At the hybrid DFT (HSE06) level, Ba2Mg3CdAs4 [P-4m2] (carriers: both) shows a minimum eigenvalue of the electron effective mass tensor at the HSE06 level of 0.28 m₀, a largest principal electron effective mass (HSE06) of 2.33 m₀, an assured DOS mass m_d* for electrons from HSE06 of 0.58 m₀, a N_v*K* (electrons, HSE06) of 1.8, an assured N_v*K* for electrons (HSE06) of 1.8 and a smallest HSE06 direct gap between the first and second conduction bands near the band edge of 0.03 eV. According to hybrid DFT (HSE06), SbTeI [C2/m] (carriers: electrons) has a minimum eigenvalue of the electron effective mass tensor at the HSE06 level of 0.17 m₀, a largest principal electron effective mass (HSE06) of 1.69 m₀, an assured DOS mass m_d* for electrons from HSE06 of 0.57 m₀, a N_v*K* (electrons, HSE06) of 2.6, an assured N_v*K* for electrons (HSE06) of 2.6 and a smallest HSE06 direct gap between the first and second conduction bands near the band edge of 0.87 eV. According to hybrid DFT (HSE06), AgNbS2 [R3m] (carriers: both) has a minimum eigenvalue of the electron effective mass tensor at the HSE06 level of 0.23 m₀, a largest principal electron effective mass (HSE06) of 0.45 m₀, an assured DOS mass m_d* for electrons from HSE06 of 0.89 m₀, a N_v*K* (electrons, HSE06) of 4.3, an assured N_v*K* for electrons (HSE06) of 4.3 and a smallest HSE06 direct gap between the first and second conduction bands near the band edge of 2.03 eV. At the hybrid DFT (HSE06) level, Pb2I3Cl [Pmn21] (carriers: electrons) shows a minimum eigenvalue of the electron effective mass tensor at the HSE06 level of 0.66 m₀, a largest principal electron effective mass (HSE06) of 2.48 m₀, an assured DOS mass m_d* for electrons from HSE06 of 1.43 m₀, a N_v*K* (electrons, HSE06) of 1.2, an assured N_v*K* for electrons (HSE06) of 1.2 and a smallest HSE06 direct gap between the first and second conduction bands near the band edge of 0.04 eV. According to hybrid DFT (HSE06), Sr8Sb4SeS [I-4] (carriers: both) has a minimum eigenvalue of the electron effective mass tensor at the HSE06 level of 0.17 m₀, a largest principal electron effective mass (HSE06) of 0.81 m₀, a density of states effective mass for electrons m_de with the HSE06 hybrid functional of 0.40 m₀, an assured DOS mass m_d* for electrons from HSE06 of 0.40 m₀, a N_v*K* (electrons, HSE06) of 1.2 and an assured N_v*K* for electrons (HSE06) of 1.2. According to hybrid DFT (HSE06), In4Al2S9 [P63cm] (carriers: electrons) has a minimum eigenvalue of the electron effective mass tensor at the HSE06 level of 0.52 m₀, a largest principal electron effective mass (HSE06) of 1.50 m₀, an assured DOS mass m_d* for electrons from HSE06 of 1.74 m₀, a N_v*K* (electrons, HSE06) of 4.2, an assured N_v*K* for electrons (HSE06) of 4.2 and a smallest HSE06 direct gap between the first and second conduction bands near the band edge of 0.00 eV. At the hybrid DFT (HSE06) level, ZnInPTe [R3m] (carriers: both) shows a minimum eigenvalue of the electron effective mass tensor at the HSE06 level of 0.10 m₀, a largest principal electron effective mass (HSE06) of 0.13 m₀, a density of states effective mass for electrons m_de with the HSE06 hybrid functional of 0.10 m₀, an assured DOS mass m_d* for electrons from HSE06 of 0.10 m₀, a N_v*K* (electrons, HSE06) of 0.9 and an assured N_v*K* for electrons (HSE06) of 0.9. At the hybrid DFT (HSE06) level, Ba3MgCd5As6 [I-4m2] (carriers: both) shows a minimum eigenvalue of the electron effective mass tensor at the HSE06 level of 0.21 m₀, a largest principal electron effective mass (HSE06) of 8.96 m₀, an assured DOS mass m_d* for electrons from HSE06 of 0.48 m₀, a N_v*K* (electrons, HSE06) of 1.9, an assured N_v*K* for electrons (HSE06) of 1.9 and a smallest HSE06 direct gap between the first and second conduction bands near the band edge of 0.07 eV.